{"formula": "trigonal Sc3HfAl8", "sg": "P3m1, No. 156", "xc": "r2SCAN meta-GGA", "reflectivity (450 nm) [%]": 55, "reflectivity (550 nm) [%]": 58, "reflectivity (633 nm) [%]": 59, "reflectivity (650 nm) [%]": 58}
{"formula": "monoclinic Rh4Ge3P", "sg": "Pm, No. 6", "xc": "r2SCAN meta-GGA", "reflectivity (450 nm) [%]": 49, "reflectivity (550 nm) [%]": 50, "reflectivity (633 nm) [%]": 50, "reflectivity (650 nm) [%]": 50}
{"formula": "tetragonal YMgZr2", "sg": "P4mm, No. 99", "xc": "r2SCAN meta-GGA", "reflectivity (450 nm) [%]": 55, "reflectivity (550 nm) [%]": 61, "reflectivity (633 nm) [%]": 60, "reflectivity (650 nm) [%]": 61}
{"formula": "tetragonal CaMg2Ag3", "sg": "P4/mmm, No. 123", "xc": "r2SCAN meta-GGA", "reflectivity (450 nm) [%]": 82, "reflectivity (550 nm) [%]": 82, "reflectivity (633 nm) [%]": 82, "reflectivity (650 nm) [%]": 82}
{"formula": "orthorhombic Y2NiTe", "sg": "Cmcm, No. 63", "xc": "r2SCAN meta-GGA", "reflectivity (450 nm) [%]": 33, "reflectivity (550 nm) [%]": 38, "reflectivity (633 nm) [%]": 38, "reflectivity (650 nm) [%]": 38}
{"formula": "Ni3In2Te2", "sg": "R-3m", "xc": "r2SCAN meta-GGA", "reflectivity (450 nm) [%]": 53, "reflectivity (550 nm) [%]": 48, "reflectivity (633 nm) [%]": 47, "reflectivity (650 nm) [%]": 47}
{"formula": "tetragonal Y4CuAl3", "sg": "P4/mmm, No. 123", "xc": "r2SCAN meta-GGA", "reflectivity (450 nm) [%]": 56, "reflectivity (550 nm) [%]": 56, "reflectivity (633 nm) [%]": 54, "reflectivity (650 nm) [%]": 54}
{"formula": "tetragonal Sc3Bi", "sg": "I4/mmm, No. 139", "xc": "r2SCAN meta-GGA", "reflectivity (450 nm) [%]": 42, "reflectivity (550 nm) [%]": 49, "reflectivity (633 nm) [%]": 47, "reflectivity (650 nm) [%]": 47}
{"formula": "monoclinic La5Se6", "sg": "C2/m, No. 12", "xc": "r2SCAN+rVV10", "reflectivity (450 nm) [%]": 14, "reflectivity (550 nm) [%]": 17, "reflectivity (633 nm) [%]": 11, "reflectivity (650 nm) [%]": 10}
{"formula": "tetragonal PdCuAg2", "sg": "P4/mmm, No. 123", "xc": "r2SCAN meta-GGA", "reflectivity (450 nm) [%]": 50, "reflectivity (550 nm) [%]": 58, "reflectivity (633 nm) [%]": 64, "reflectivity (650 nm) [%]": 65}
{"formula": "tetragonal LaCu2GaSn", "sg": "P4/nmm, No. 129", "xc": "r2SCAN meta-GGA", "reflectivity (450 nm) [%]": 44, "reflectivity (550 nm) [%]": 46, "reflectivity (633 nm) [%]": 50, "reflectivity (650 nm) [%]": 50}
{"formula": "TiTaCu2Si4", "sg": "P4mm", "xc": "r2SCAN meta-GGA", "reflectivity (450 nm) [%]": 50, "reflectivity (550 nm) [%]": 51, "reflectivity (633 nm) [%]": 58, "reflectivity (650 nm) [%]": 59}
{"formula": "monoclinic NiNTe", "sg": "P2_1/c, No. 14", "xc": "r2SCAN+rVV10", "reflectivity (450 nm) [%]": 40, "reflectivity (550 nm) [%]": 33, "reflectivity (633 nm) [%]": 38, "reflectivity (650 nm) [%]": 38}
{"formula": "orthorhombic Mg5HfIr6", "sg": "Cmmm, No. 65", "xc": "r2SCAN meta-GGA", "reflectivity (450 nm) [%]": 50, "reflectivity (550 nm) [%]": 52, "reflectivity (633 nm) [%]": 52, "reflectivity (650 nm) [%]": 51}
{"formula": "rhombohedral Sc4Pt3Cu", "sg": "R-3m, No. 166", "xc": "r2SCAN meta-GGA", "reflectivity (450 nm) [%]": 21, "reflectivity (550 nm) [%]": 44, "reflectivity (633 nm) [%]": 59, "reflectivity (650 nm) [%]": 62}
{"formula": "Au3Sn2", "sg": "Fdd2", "xc": "r2SCAN meta-GGA", "reflectivity (450 nm) [%]": 74, "reflectivity (550 nm) [%]": 76, "reflectivity (633 nm) [%]": 75, "reflectivity (650 nm) [%]": 75}
{"formula": "monoclinic Cu8Zn3", "sg": "C2/m, No. 12", "xc": "r2SCAN meta-GGA", "reflectivity (450 nm) [%]": 45, "reflectivity (550 nm) [%]": 80, "reflectivity (633 nm) [%]": 94, "reflectivity (650 nm) [%]": 95}
{"formula": "hexagonal Tc3Pd", "sg": "P6_3/mmc, No. 194", "xc": "r2SCAN meta-GGA", "reflectivity (450 nm) [%]": 68, "reflectivity (550 nm) [%]": 67, "reflectivity (633 nm) [%]": 67, "reflectivity (650 nm) [%]": 66}
{"formula": "tetragonal Hf2ZrPd2", "sg": "P4/mbm, No. 127", "xc": "r2SCAN meta-GGA", "reflectivity (450 nm) [%]": 51, "reflectivity (550 nm) [%]": 60, "reflectivity (633 nm) [%]": 61, "reflectivity (650 nm) [%]": 61}
{"formula": "tetragonal La2Pd3GeSi4", "sg": "P-4m2, No. 115", "xc": "r2SCAN meta-GGA", "reflectivity (450 nm) [%]": 50, "reflectivity (550 nm) [%]": 51, "reflectivity (633 nm) [%]": 54, "reflectivity (650 nm) [%]": 54}
{"formula": "rhombohedral Y8CSe4S3", "sg": "R-3m, No. 166", "xc": "r2SCAN meta-GGA", "reflectivity (450 nm) [%]": 22, "reflectivity (550 nm) [%]": 32, "reflectivity (633 nm) [%]": 55, "reflectivity (650 nm) [%]": 58}
{"formula": "orthorhombic Ti2Ir5Ge", "sg": "Pbam, No. 55", "xc": "r2SCAN meta-GGA", "reflectivity (450 nm) [%]": 61, "reflectivity (550 nm) [%]": 57, "reflectivity (633 nm) [%]": 57, "reflectivity (650 nm) [%]": 56}
{"formula": "PtCuAg", "sg": "P3m1", "xc": "r2SCAN meta-GGA", "reflectivity (450 nm) [%]": 57, "reflectivity (550 nm) [%]": 63, "reflectivity (633 nm) [%]": 66, "reflectivity (650 nm) [%]": 67}
{"formula": "BaNi2Sb2", "sg": "P21/m", "xc": "r2SCAN meta-GGA", "reflectivity (450 nm) [%]": 33, "reflectivity (550 nm) [%]": 31, "reflectivity (633 nm) [%]": 42, "reflectivity (650 nm) [%]": 44}
{"formula": "rhombohedral La3Pt8Sn", "sg": "R3m, No. 160", "xc": "r2SCAN meta-GGA", "reflectivity (450 nm) [%]": 53, "reflectivity (550 nm) [%]": 54, "reflectivity (633 nm) [%]": 54, "reflectivity (650 nm) [%]": 54}
{"formula": "tetragonal TiTaCuAu", "sg": "P4mm, No. 99", "xc": "r2SCAN meta-GGA", "reflectivity (450 nm) [%]": 56, "reflectivity (550 nm) [%]": 58, "reflectivity (633 nm) [%]": 55, "reflectivity (650 nm) [%]": 55}
{"formula": "orthorhombic Pd6Si", "sg": "Cmcm, No. 63", "xc": "r2SCAN meta-GGA", "reflectivity (450 nm) [%]": 55, "reflectivity (550 nm) [%]": 57, "reflectivity (633 nm) [%]": 63, "reflectivity (650 nm) [%]": 63}
{"formula": "hexagonal HfNiP", "sg": "P6_3/mmc, No. 194", "xc": "r2SCAN meta-GGA", "reflectivity (450 nm) [%]": 39, "reflectivity (550 nm) [%]": 43, "reflectivity (633 nm) [%]": 42, "reflectivity (650 nm) [%]": 42}
{"formula": "tetragonal Sr2Cu4Zn3Ga", "sg": "P-4m2, No. 115", "xc": "r2SCAN meta-GGA", "reflectivity (450 nm) [%]": 71, "reflectivity (550 nm) [%]": 75, "reflectivity (633 nm) [%]": 76, "reflectivity (650 nm) [%]": 76}
{"formula": "tetragonal SrAg8Zn4", "sg": "I4/mmm, No. 139", "xc": "r2SCAN meta-GGA", "reflectivity (450 nm) [%]": 77, "reflectivity (550 nm) [%]": 81, "reflectivity (633 nm) [%]": 81, "reflectivity (650 nm) [%]": 81}
{"formula": "NaBaRh4P4", "sg": "Cmmm", "xc": "r2SCAN meta-GGA", "reflectivity (450 nm) [%]": 40, "reflectivity (550 nm) [%]": 37, "reflectivity (633 nm) [%]": 37, "reflectivity (650 nm) [%]": 37}
{"formula": "tetragonal Sc10C3Bi4", "sg": "I4/mmm, No. 139", "xc": "r2SCAN meta-GGA", "reflectivity (450 nm) [%]": 37, "reflectivity (550 nm) [%]": 33, "reflectivity (633 nm) [%]": 33, "reflectivity (650 nm) [%]": 33}